[LDA] Pb2Sb2STe4 [R3m]: B0 = 40 GPa
[GAM] CsRbAuBi [Ama2] (remark: doubtful): hole conductivity effective mass (directional harmonic mean) = 1.390 m_e
[HSE06] SrMg2In [F-43m]: VRH shear modulus G = 17.86 GPa, Young's modulus (Voigt–Reuss–Hill average) = 45.16 GPa, elastic modulus C11 = 46.86 GPa, elastic modulus C12 = 24.38 GPa, elastic modulus C44 = 24.37 GPa, νH = 0.264
[r2SCAN] AlB4N5 [I-4m2]: hole conductivity effective mass (directional harmonic mean) = 0.936 m_e
[rVV10] Hf2TiS2Se4 [P3m1], -4.5% isotropic strain within the (0001) plane: average volume per atom = 22.1 Å³/atom
[PBEsol] ordered In0.25Al0.75Sb [P-4m2]: hole conductivity effective mass (directional harmonic mean) = 0.137 m_e, VRH shear modulus G = 26.51 GPa, Young's modulus (Voigt–Reuss–Hill average) = 67.79 GPa, elastic modulus C11 = 91.80 GPa, elastic modulus C12 = 23.03 GPa
[SevenNet-l3i5 (machine-learned potential)] Li2SiSe2S [Cc]: formation energy = -0.93 eV atom⁻¹
[PBEsol] CaMnCr4Se8 [F-43m]: CBM effective mass = 0.30 m_e
[PBEsol+U] Zn3S2Se [R3m], +3% biaxial strain in the (0001) plane: average volume per atom = 20.6 Å³/atom
[MACE-MPA-0 (machine-learned potential)] Gd2Rh6BC [Fm-3m]: B0 = 180 GPa
[r2SCAN+D3(BJ)-ATM] Mg2Cd4S3Se3 [P3m1], +2% isotropic strain within the (0001) plane: calculated electronic band gap = 1.62 eV
[AM05] Ta2Co2Ir3Rh [Fmmm]: mean density of states in a window of roughly ±0.2 eV centred on EF = 0.596 states/eV per atom